Simulation summary

With r2SCAN, we obtain for SrYPdSe3 (Cmcm, No. 63) a resistivity times mean free path along worst axis of 72.9 ×10⁻¹⁶ Ω m². With r2SCAN, we obtain for C14 Laves phase Na2Ba (P63/mmc, No. 194) a resistivity times mean free path along worst axis of 60.5 ×10⁻¹⁶ Ω m². Calculations on ordered TiTa1.5Nb0.5 (P21/m, No. 11) with r2SCAN yield a resistivity times mean free path along worst axis of 17.5 ×10⁻¹⁶ Ω m². With r2SCAN, we obtain for Zr6RhIn (R-3) a resistivity times mean free path along worst axis of 17.2 ×10⁻¹⁶ Ω m². Calculations on Y2Zn3Al (Fmmm, No. 69) with r2SCAN yield a resistivity times mean free path along worst axis of 17.9 ×10⁻¹⁶ Ω m². With r2SCAN, we obtain for Sr6Ag5 (Immm, No. 71) a resistivity times mean free path along worst axis of 24.0 ×10⁻¹⁶ Ω m². Calculations on Nb3W2Mo2 (R-3m, No. 166) with r2SCAN yield a resistivity times mean free path along worst axis of 8.92 ×10⁻¹⁶ Ω m². Calculations on LaYMg6 (P-6m2, No. 187) with r2SCAN yield a resistivity times mean free path along worst axis of 23.4 ×10⁻¹⁶ Ω m². Calculations on Au5Ga4 (I4/m) with r2SCAN yield a resistivity times mean free path along worst axis of 18.7 ×10⁻¹⁶ Ω m². With r2SCAN, we obtain for Sc3Ni6P5 (Pmmn) a resistivity times mean free path along worst axis of 30.1 ×10⁻¹⁶ Ω m². Calculations on AgBi2TeS3 (R-3m, No. 166) with r2SCAN+rVV10 yield a resistivity times mean free path along worst axis of 70.4 ×10⁻¹⁶ Ω m². Calculations on ordered Zr0.5Ti0.5Fe2 (P-3m1, No. 164) with r2SCAN yield a resistivity times mean free path along worst axis of 21.7 ×10⁻¹⁶ Ω m² and a spin polarisation of current of 22 %. With r2SCAN, we obtain for TaFe6Al5 (P2/m, No. 10) a resistivity times mean free path along worst axis of 54.6 ×10⁻¹⁶ Ω m². Calculations on Ca2Au2In (P4/mbm) with r2SCAN yield a resistivity times mean free path along worst axis of 15.2 ×10⁻¹⁶ Ω m². Calculations on Ti4Mo3Rh (Pmmm, No. 47) with r2SCAN yield a resistivity times mean free path along worst axis of 10.1 ×10⁻¹⁶ Ω m². With r2SCAN, we obtain for CaNiSi (P21/c, No. 14) a resistivity times mean free path along worst axis of 51.4 ×10⁻¹⁶ Ω m². Calculations on Fe3Si4 (C2/m, No. 12) with r2SCAN yield a resistivity times mean free path along worst axis of 60.6 ×10⁻¹⁶ Ω m². With r2SCAN, we obtain for Ba3Pd2Sn3 (Cmcm, No. 63) a resistivity times mean free path along worst axis of 154 ×10⁻¹⁶ Ω m². Calculations on Sr3Ni2Ge4 (C2/m, No. 12) with r2SCAN yield a resistivity times mean free path along worst axis of 186 ×10⁻¹⁶ Ω m². With r2SCAN, we obtain for CaScNi2Si4 (Amm2) a resistivity times mean free path along worst axis of 25.8 ×10⁻¹⁶ Ω m². With r2SCAN, we obtain for Ce4OS6 (P63mc) a resistivity times mean free path along worst axis of 326 ×10⁻¹⁶ Ω m² and a spin polarisation of current of 100 %. Calculations on NbNiAuAl (P4mm) with r2SCAN yield a resistivity times mean free path along worst axis of 13.4 ×10⁻¹⁶ Ω m². Calculations on Ni6PdPt5 (Immm, No. 71) with r2SCAN yield a resistivity times mean free path along worst axis of 7.15 ×10⁻¹⁶ Ω m² and a spin polarisation of current of 20 %. With r2SCAN, we obtain for Rh4IrPt7 (P-3m1, No. 164) a resistivity times mean free path along worst axis of 6.23 ×10⁻¹⁶ Ω m².